First-principles data

DD-PBE0 on HSE06 geometries predicts that Fe on Ga's site next to O on N's site in wurtzite GaN in P63mc (charge 0, spin 2, about Cs symmetry, nucleus: Ga with 4 N at 1.91 to 1.96 Å, 3.2 Å from the atom with the most spin, mean of 2 alike) (remark: the isotropic part lacks core polarization) has an isotropic ⁶⁹Ga hyperfine coupling a of 8.97 MHz and an axial ⁶⁹Ga hyperfine coupling b (A∥ = a + 2b) of 0.71 MHz.